## monoclinic FeCdO₄ in P2/c, No. 13
Boltzmann equation in r2SCAN results
remark: without scattering by spins
lattice thermal conductivity anisotropy κ_max/κ_min at 300 K (r2SCAN): 2.52
κ_lat along the lowest-conductivity axis (T = 300 K, r²SCAN): 1.92 W/mK
mean κ_lat at T = 300 K obtained by solving the phonon Boltzmann equation with r2SCAN force constants: 3.10 W/mK

## hexagonal InNi₅La in P6₃/mmc, No. 194
r2SCAN results
remark: the magnetic order is undecided
maximum local magnetic moment: 0.51 Bohr magnetons
saturation magnetic polarisation Js: 0.16 T
absolute value of the spin polarization at EF: 38 %
magnetic energy difference ΔE = E_other − EFM (lowest-energy other order): 1 meV per magnetic atom

## niobium gallium carbide MAX phase
r2SCAN results
atomic volume: 14.5 Å³ per atom

## cubic strontium polonide in Fm-3m, No. 225
r2SCAN results
r2SCAN-calculated ε_inf: 6.10

## monoclinic Ga₂Ag₂Te₃S in C2, No. 5, temperature: 600, bands: hse06, carriers: holes, doping: 19
strained cells' levels (r2SCAN, without spin-orbit coupling) results
valence-band deformation potential: 1.9 eV

## monoclinic SnZnNa₂O₄ in P2/m, No. 10
r2SCAN+rVV10 results
mass density: 5.41 g/cm³
decomposition energy (negative if stable): 27 meV/atom
atomisation energy per atom: 4.23 eV per atom

## CuMgInTe3 in C2221, temperature: 300
Boltzmann equation in the hybrid HSE06 results
Tr(κph)/3 at 300 K at the HSE06 level: 6 W/mK
κL along the lowest-κ direction at 300 K (HSE06, BTE): 4.98 W/mK
ratio of κL along the most conductive direction to that along the least conductive at 300 K (Boltzmann transport, HSE06): 1.36
phonon ⟨Γ/ω⟩ at 300 K (HSE06, BTE): 1.50 %
coherence fraction κC/κL at 300 K (HSE06, BTE): 2.00 %

## tetragonal Al₂SiTe in I-42d, No. 122
r2SCAN results
calculated energy gap: 1.29 eV

## rhombohedral Mn₃Mg₈O₁₁ in R-3m, No. 166
Boltzmann equation in r2SCAN+U results
remark: without scattering by spins
κ_lat anisotropy ratio (max/min) at 300 K from BTE calculations using r2SCAN with a Hubbard U correction: 1.61
lowest directional κL at 300 K (r2SCAN+U, phonon BTE): 8.77 W/mK
isotropically averaged lattice contribution to the thermal conductivity at 300 K (DFT+U, r2SCAN functional): 12.3 W/mK

## monoclinic PdMn₅S₈ in C2/m, No. 12
r2SCAN results
ΔHf: -0.83 eV per atom

## ZnAlCrO4 in P4122
r2SCAN+U results
shear modulus G: 96 GPa
Young's modulus: 249 GPa

## SrLa3Te4 in R-3m
r2SCAN+rVV10, for the best-conducting or the mean polarisation results
remark: above a zero of ε1 at 1.62 eV that is too damped to count
first plasmon energy Ep (best-conducting or mean polarisation): 10.33 eV

## sillimanite (Al2SiO5) in Pnma, (010) surface
r2SCAN results
ionisation energy: 8.25 eV

## monoclinic RhBiSr₂O₆ in C2/m, No. 12, (111)-oriented surface
r2SCAN results
surface energy per unit area: 0.92 J m⁻²

## tetragonal W₂Ta₃ in I4/mmm, No. 139
r2SCAN+rVV10 results
atomic volume: 16.9 Å³ per atom

## V6AlGe in P4/mmm, (112) surface
r2SCAN results
surface energy per unit area: 2.22 J m⁻²

## chalcopyrite zinc tin phosphide
r2SCAN's harmonic phonons, and in part a learned potential's expansion of a structure that it relaxed and DFT didn't results
band-gap ZPR with r2SCAN phonons: -75 meV
band gap renormalization at 300 K relative to the static lattice (r2SCAN phonons): -151 meV
temperature coefficient of the bandgap dE_g/dT around 300 K using r2SCAN phonons: -0.385 meV/K

## BaPb in Cmcm, (010) surface
r2SCAN results
surface energy per unit area: 0.28 J m⁻²

## cubic FeNi₂O₄ in Fd-3m, No. 227
r2SCAN results
bulk modulus: 206 GPa

## hexagonal CuSm₃GeS₇ in P6₃, No. 173, (0001)-oriented surface
r2SCAN results
remark: may be polar
surface energy per unit area: 0.81 J m⁻²

## orthorhombic ZnIr₂Sr₂ in Immm, No. 71
r2SCAN results
shear modulus G: 34 GPa
Young's modulus: 89 GPa

## hexagonal scandium selenite in P6₃/m, No. 176
r2SCAN+rVV10 results
mass density: 3.68 g/cm³
decomposition energy (negative if stable): -16 meV/atom
atomisation energy per atom: 4.99 eV per atom

## chalcopyrite BeSiAs2 in I-42d
HSE06, on the structure from r2SCAN+rVV10 results
ε∞ (HSE06): 9.29

## LuAP perovskite
HSE06 results
calculated energy gap: 7.76 eV